compound & case & method & remark & total adsorption energy of the two co-adsorbed reactants (negative for exothermic adsorption) [eV] & energy change on forming the adsorbed products from the separated reactants [eV] \\
\hline
amorphous SiO2 with a free OH density of 1.4 nm⁻² & etch step (*O)3Si(OH) + HF(g) + NH3(g) → (*O)2SiF(OH) + *OH + NH3(g) (HF breaking the Si-O back bond, with NH3 as the proton's relay), Si site with initial Si-O bond lengths of 1.62, 1.63, 1.65 and 1.66 Å, cleavage of the 1.66 Å bond, 1.45 nm² surface cell & rev-vdW-DF2//r²SCAN+rVV10 & not checked against measurements; one patch of a glass that a learned potential made; one site of one small amorphous model; the surface is metastable, as it has a lower form & -1.45 & -2.53 \\